DFT results

Q: What does optB88-vdW give for AuCN (P6mm)?
A: The volume per atom is 17 A^3/atom.

Task: estimate the HSE06 result for NaAgCdSiO4 (I-4).
Answer: wavenumber of the lowest-lying optical phonon at the Brillouin zone centre (negative if imaginary) 58.22 1/cm

Q: What does HSE06 give for YCo2SiP (I4mm)?
A: The electronic DOS in a window of about ±0.2 eV centered on the Fermi energy is 0.289 states/eV per atom, the spin polarization near the Fermi level is 0.73 % and the maximum local spin moment is 0.970 Bohr magnetons.

Task: estimate the r²SCAN+D3(BJ)-ATM result for SbInO3 (Pna21).
Answer: volume per atom 14 A^3/atom

Q: What does GGA-PBEsol give for InAl3As2Sb2 (R3m) (+3% biaxial strain in the (0001) plane)?
A: The strain energy is 17.53 meV/atom and the average in-plane normal stress (+ tensile, − compressive) is 3.286 GPa.

Q: What does MACE-MPA-0 (machine-learned potential) give for Na2CaCl4 (C2/m)?
A: The E_form is -2.2 eV atom⁻¹.

Task: estimate the HSE06 result for Ag2TeI4 (I4/m) (-1.6% biaxial strain in the (100) plane).
Answer: computed direct band gap 2.429 eV, strain energy 1.340 meV/atom and average in-plane normal stress (+ tensile, − compressive) -0.349 GPa

Task: estimate the BEEF-vdW result for Ta2Hf3VC3 (P3m1).
Answer: volume per atom 15 A^3/atom